With r2SCAN+rVV10, we obtain for Ba(PF$_{6}$)$_{2}$ (space group P$\bar{4}$m2, #115) an ab-plane hole mass of 15 m_0 and an effective hole mass along the crystallographic c axis of 10 m_0.

With r²SCAN, we obtain for CsRbPuO$_{3}$ (space group C2/c, #15) an effective mass of holes at 2° to the c-axis of 8.6 m_0.